Simulation summary

Crystal & Symmetry & System & Theory & Work function [eV] \\
\hline
Mg2ScS3 & P-3m1 & (01-13) surface & r2SCAN+rVV10 & 2.82 \\